Simulation summary

| Formula | Space group | Case | Method | Remark | Result |
|---|---|---|---|---|---|
| β-ZrF4(100) | - | reaction Zr(dmae)3* + F* → Zr vacancy + ZrF(dmae)3(g) (dmae = 2-dimethylaminoethoxide) at a top Zr atom (originally bonded to 6 F), 1.54 nm² cell | rev-vdW-DF2//r2SCAN+rVV10 | not checked against measurements; a state may be metastable | ΔE$_{des}$ of the etch product 3.10 eV |
| HfCp(NMe2)3 adsorbed on fluorinated rutile SnO2(110), with 4.7 terminal F and 4.7 bridging F per nm² | - | associative (non-dissociative) adsorption at 0.78 nm⁻² | rev-vdW-DF2//r2SCAN+rVV10 | not checked against measurements; the gap nearly closes, so it's sensitive to the cell and method; depends on the slab's thickness; at best metastable, as a reacted form is lower in r2SCAN+rVV10 | adsorption energy E$_{ads}$ (negative = exothermic) -2.06 eV |
| bilayer of WSiGeN4 (N-Si-N-W-N-Ge-N from the bottom) on MoSi2N4 in AbBcBbA BaAcAaB stacking | - | stacking notation starts at the bottom, capitals mark anions, common in-plane lattice imposed on the layers | rev-vdW-DF2 | not checked against measurements | van der Waals gap (distance between facing atomic planes) 2.877 Å; electrostatic potential difference (vacuum above minus vacuum below) -548.9 mV; interlayer shear phonon frequency with the layers treated as rigid 22.8 cm^-1; interlayer breathing frequency ω$_{LB}$ in the rigid-layer model 31.0 cm^-1 |
| amorphous SiO2 with 4.1 OH per nm² | - | reaction O-H* + O-Pd(hfac)* → (O)2Pd* + Hhfac (later ligand exchange; following O-H* + Pd(hfac)2 → O-Pd(hfac)* + Hhfac; the grafted Pd is bonded to one O and one OH of the surface), 1.45 nm² cell | rev-vdW-DF2//r2SCAN+rVV10 | not checked against measurements; may be largely strain; one patch of a glass that a learned potential made | energy of reaction including desorption of the gaseous product 3.20 eV; reaction energy to the adsorbed products, before desorption 1.20 eV; volatile by-product desorption energy 2.01 eV |
| amorphous InGaZnO4 of low density (5.24 g/cm³) | - | Zn atom (neighbours O at 1.97, 1.99 and 1.99 Å; nearest metal Ga at 2.89 Å; 1.75 Å from the defect) at an O vacancy with one H 2.5 Å away (charge 0; as H on metal; the missing O was bonded to 1 Ga and 2 Zn; the metals nearest to the vacant site are Ga at 1.7 Å, Zn at 1.8 Å, Zn at 2.2 Å, Ga at 3.5 Å and Zn at 3.6 Å) | r²SCAN | not checked against measurements; a learned potential made the glass; the isotropic part lacks core polarization; this form is never the stable one in HSE06 | ⁶⁷Zn isotropic hf coupling 286 MHz; smallest-magnitude principal value of the ⁶⁷Zn hyperfine tensor 276 MHz; ⁶⁷Zn hyperfine principal value (intermediate in magnitude) 278 MHz; ⁶⁷Zn hyperfine coupling A$_{zz}$ (largest-magnitude principal value) 305 MHz |
| wurtzite GaN | P63mc | Mn on Ga's site next to Sc on Ga's site, charge 0, spin 2, about Cs symmetry, nucleus: Ga with 4 N at 1.92 to 1.95 Å, 3.22 Å from the atom with the most spin, mean of 2 alike | HSE | - | ⁶⁹Ga quadrupolar coupling constant C$_{Q}$ 3.11 MHz; quadrupolar asymmetry parameter η$_{Q}$ 0.74; Voronoi atomic spin population ρ 0.012 electrons; atomic s spin population ρ$_{s}$ (PAW sphere) 0.003 electrons; p contribution to the site's PAW-sphere spin magnetisation 0.005 electrons; d-orbital spin population in the atom's PAW sphere 0.003 electrons |
| the reaction RuH(PF3)2* → RuH(PF3)* + PF3* on Al/Ru-terminated RuAl(110) | - | - | harmonic transition-state theory on rev-vdW-DF2 | this method missed its lab check on barriers | base-10 logarithm of the forward reaction rate constant in s⁻¹ at 200 °C 9.2; base-10 logarithm of the forward reaction rate constant in s⁻¹ at 300 °C 9.7; base-10 logarithm of the forward reaction rate constant in s⁻¹ at 400 °C 10.2 |
| amorphous In-Ga oxide (In:Ga = 1:5) | - | O atom (bonded to 1 In and 2 Ga; 2.96 Å from the defect) at an O vacancy (charge +2; the missing O was bonded to 3 Ga; nearest metals Ga at 2.1 Å, Ga at 2.4 Å, Ga at 3.0 Å, Ga at 3.1 Å and Ga at 3.6 Å) | HSE06 on r2SCAN geometries | such values missed their lab check; a learned potential made the glass; includes a lasting rearrangement of the glass; the sign means little, as η is near 1 | ¹⁷O QCC (C_Q) -5.59 MHz |